First-principles data

Crystal & Symmetry & System & Method & Remark & Result \\
\hline
Pd7Al13 & Cm, No. 8 & - & r2SCAN & - & formation energy from the elements -0.69 eV per atom \\
SbP2 & P2/m, No. 10 & - & r2SCAN+rVV10 & - & modulus of elasticity in shear 15 GPa; elastic modulus 37 GPa \\
K3Ba2TaO6(131) slab & C2/m, No. 12 & - & band alignment in G0W0 (on r2SCAN's bands) & - & G0W0 ionization potential of the most stable surface 4.68 eV; EA (G0W0) -0.37 eV \\
Na3LiMo6Se8 & P-1, No. 2 & - & r2SCAN & - & atomic volume 20.2 Å3/atom \\
Pt14CuGe(12-2) slab & P2/m, No. 10 & - & r2SCAN & - & E_vac − E_F 5.57 eV \\
K4Pd(PO4)2 & C2/m, No. 12 & - & the study of doping limits (r2SCAN, against HSE06's band edges) & - & p-type pinning level E_pin − E_VBM -0.03 eV \\
KMn2Fe8GaAs4 & P4/m, No. 83 & - & r2SCAN & - & bulk elastic modulus 87 GPa \\
BeZn2(100) slab & P4/mmm, No. 123 & slab: large & BEEF-vdW, on RPBE's structures & relaxed again to a volume 9% larger than its try's & Cl adsorption energy (BEEF-vdW) -1.25 eV; E_ads of OH (BEEF-vdW) -0.82 eV; BEEF-vdW adsorption energy difference E_ads(Cl) − E_ads(OH) -0.44 eV \\